the Fe-Pd-Pt-Ni compound FePd2PtNi4 in Pmmm, No. 47 (keeping the FeCo2PtNi4 lattice) was studied in PET-OMat-S (machine-learned potential), where its G_Hill equals 114.2 GPa, its Hill Young's modulus E_H equals 303.1 GPa, its ν_VRH equals 0.328, its polycrystalline longitudinal sound velocity equals 5.967 km s⁻¹, its transverse elastic wave velocity in the polycrystal equals 3.021 km s⁻¹ and its elastic Debye temperature θ_D equals 445.5 K.
the strontium gold silicide SrAuSi2 in Cmcm, No. 63 was studied in r²SCAN, where its density of states N(E) averaged over approximately E_F ± 0.2 eV equals 0.339 states/eV per atom.
Mo2NbS4Se2 in P3m1, No. 156 was studied in BEEF-vdW, where its E_f equals -0.83 eV per atom.
Within r2SCAN+D3(BJ), Na6H2ClF3 in Cm, No. 8 is found to have a V/N of 14.0 Å3/atom.